DFT results

1. monoclinic gallium oxide, V_O–C_O pair, O sites: CN = 3 to Ga, d_avg = 1.91 Å, and CN = 4 to Ga, d_avg = 2.01 Å, M = 1 μB (q = +1), 0 μB (q = 0), metastable at q = 0: r2SCAN (remark: one charge is never the lowest (negative U); a lower electronic state was found; the host also self-traps holes; from an extrapolated curve; such barriers missed their lab check, and real ones can be far lower) classical barrier to hole trapping by the defect in charge state 0, from configuration-coordinate curves 0.36 eV
2. ordered Hf0.5Zr0.5O2 (Pc), Al_Hf, overall spin moment 1 μB when the defect charge is 0, 0 μB when it is -1: r2SCAN (remark: the same atoms are lower as another defect; such barriers missed their lab check, and real ones can be far lower) classical thermal barrier for electron capture from the 1D configuration-coordinate model, starting charge state 0 1.31 eV